At the HSE12s level, La3CdO (#221) (+1% uniaxial strain parallel to [110]) shows a calculated band gap of 0.00 eV.